Simulation summary

vacancy-ordered double perovskite SnCs2Cl6, (111) face, 6.0 Å film / HSE06@PBE / EA: 3.43 eV
Cr2Te3 [R-3], neutral chromium vacancy (V_{Cr}) (8-fold site), 30-atom cell, Te-rich / MACE-MPA-0 (machine-learned potential) / E_f: -0.22 eV
Rh2CuSe4 [I4_1/amd] / r²SCAN+SOC / DOS within ~0.4 eV of EF: 0.438 states/eV per atom
wurtzite InN [P63mc], C substituting for N, 25% C / r²SCAN / lattice constant a: 3.546 angstrom / cell length c: 5.871 angstrom / average distance from the dopant site to its 4 nearest neighbors: 2.218 angstrom / per-atom volume change ΔV/V0: 2.165 %